Simulation summary

rhombohedral ZrTi2Ta2N5 (R3m)
functional: PET-MAD-S 1.6 (machine-learned potential)
elastic constant C44: 174.5 GPa
Poisson's ratio (Hill average): 0.285
longitudinal speed of sound in a polycrystal: 6.404 km/s
transverse speed of sound in a polycrystal: 3.513 km/s
elastic Debye temperature: 531.8 K

Sr2AlNbO6 (P4/mmm)
functional: B3LYP
theoretical smallest direct gap: 2.741 eV

tetragonal Ta2NbRu3 (P4/mmm), -2% biaxial strain in the (001) plane
functional: PET-OMAD-S (machine-learned potential)
volume: 15 Å³ per atom

Al3InP4 (P-43m)
functional: SevenNet-l3i5 (machine-learned potential)
volume: 22 Å³ per atom